First-principles data

RPBE run on L12 ZnPt3 (space group Pm-3m), (111) surface, 4.5 Å thick layer (remark: doubtful: it includes the strain energy of another functional's geometry) finished: surface energy per unit area = 1.24 J m⁻²
DFT-PBE run on RhCo (space group P-6m2), (11-20) surface, 9.3 Å thick layer finished: surface energy per unit area = 2.28 J m⁻²